Calculated properties

| formula | symmetry | functional | result |
|---|---|---|---|
| ordered Zr0.5Ti0.5O2 | I41md | DFT-r2SCAN | electric field gradient V_zz at Zr 9.59 ×10²¹ V/m²; EFG asymmetry parameter η at the Zr site 0.26; magnitude of the Zr quadrupole coupling constant 40.8 MHz; highest-frequency Zr NQR line 12.1 MHz; electric field gradient V_zz at Ti 3.91 ×10²¹ V/m²; EFG asymmetry parameter η at the Ti site 0.59 |
| SrVAsO6 | P-31c | DFT-r2SCAN | electric field gradient V_zz at O 6.96 ×10²¹ V/m²; EFG asymmetry parameter η at the O site 0.37; magnitude of the O quadrupole coupling constant 4.31 MHz; highest-frequency O NQR line 1.26 MHz |
| Ra2LuReO6 | Fm-3m | DFT-r2SCAN | electric field gradient V_zz at O 4.66 ×10²¹ V/m²; EFG asymmetry parameter η at the O site 0.00; magnitude of the O quadrupole coupling constant 2.89 MHz; highest-frequency O NQR line 0.866 MHz |
| Mg3W2Al18 | Fd-3m | DFT-r2SCAN | electric field gradient V_zz at W -6.16 ×10²¹ V/m²; EFG asymmetry parameter η at the W site 0.00 |
| La8GeSb3Te4 | R-3m | r²SCAN+rVV10 | electric field gradient V_zz at Ge 0.83 ×10²¹ V/m²; EFG asymmetry parameter η at the Ge site 0.00; magnitude of the Ge quadrupole coupling constant 3.95 MHz; highest-frequency Ge NQR line 0.658 MHz; electric field gradient V_zz at Sb 1.78 ×10²¹ V/m²; EFG asymmetry parameter η at the Sb site 0.49 |
| Sc3PS2 | P-3m1 | DFT-r2SCAN | electric field gradient V_zz at P 0.35 ×10²¹ V/m²; EFG asymmetry parameter η at the P site 0.00; electric field gradient V_zz at S -0.34 ×10²¹ V/m²; EFG asymmetry parameter η at the S site 0.00; magnitude of the S quadrupole coupling constant 0.564 MHz; highest-frequency S NQR line 0.282 MHz |
| La3CuZn | Cmcm | DFT-r2SCAN | electric field gradient V_zz at Cu -0.26 ×10²¹ V/m²; EFG asymmetry parameter η at the Cu site 0.44; magnitude of the Cu quadrupole coupling constant 1.36 MHz; highest-frequency Cu NQR line 0.704 MHz; electric field gradient V_zz at Zn -0.29 ×10²¹ V/m²; EFG asymmetry parameter η at the Zn site 0.06 |
| GaGeAsSe | P3m1 | r²SCAN+rVV10 | electric field gradient V_zz at Se -11.9 ×10²¹ V/m²; EFG asymmetry parameter η at the Se site 0.00 |